DFT results

We ran r2SCAN on a hexagonal Ge3Ir6SiY(10-10) slab (P-6m2) (Ir-terminated, with 2 Ir beneath) and found that its electron work function is 5.0 eV.
We ran r2SCAN on the (10-11) surface of Cu3Cr8SnS16 (R3m) (ending in S (out of 3 S) over Cr and 2 S) and found that its electron work function is 5.5 eV.
When a rhombohedral CaHf4S8(01-12) slab (R-3m) (terminated by 2 S, with 2 Hf beneath) is calculated with r2SCAN, the electron work function is 4.6 eV.
We ran r2SCAN on a monoclinic C5NbTi5(20-1) slab (C2/m) (Ti-terminated, with NbC3 beneath) and found that its electron work function is 3.8 eV.
When a tetragonal Ge4Pt3Sr2Zn(112) slab (P-4m2) (PtGe-terminated, with Sr2PtZnGe2 beneath) is calculated with r2SCAN, the electron work function is 3.9 eV.
When a tetragonal Rh5ScY4(001) slab (P4/mmm) (terminated by half a layer of Rh, with Y, Rh, Y, Rh and Sc beneath) is calculated with r2SCAN, the electron work function is 3.7 eV.
When the (101) surface of MgPd4Au3 (I4/mmm) (ending in Pd over Au and Pd) is calculated with r2SCAN, the electron work function is 5.0 eV.
We ran r2SCAN on a filled skutterudite Fe4PrSb12(100) slab (PrSb4-terminated, with 4 Sb beneath) and found that its electron work function is 4.3 eV.